Hf2RuSi2 (C2/m, no. 12), (0 1 0) surface plane, 8.0 Å film; r2SCAN; density of states within about 0.2 eV of the Fermi level: 0.722 states/eV per atom
Zr3Cu4Al2 (C2/m, no. 12); LDA; density of states within about 0.2 eV of the Fermi level: 0.883 states/eV per atom